Calculated properties

When a H adatom on Mg(0001) is calculated with r²SCAN+rVV10, the shortest interatomic distance to Mg at the equilibrium adsorption site (lowest in energy) is 1.99 Å, the adatom height at the lowest-energy site, relative to the outermost atom of the clean surface is 0.72 Å, the absolute Hirshfeld spin moment of the adatom at its most stable site is 0.00 Bohr magnetons and the E_hcp − E_fcc is -0.019 eV.
When a Cl monomer on bare MgO(100) is calculated with r²SCAN+rVV10, the shortest distance to an Mg atom at the transition state of the lowest-barrier hop is 2.71 Å, the height h at the TS of the most favorable hop, above the top atom of the clean surface is 2.30 Å, the Bader charge in the transition state (TS) of the easiest hop is -0.58 e and the magnitude of the Hirshfeld atomic spin population N↑ − N↓ of the adatom at the easiest hop's saddle point is 0.37 Bohr magnetons.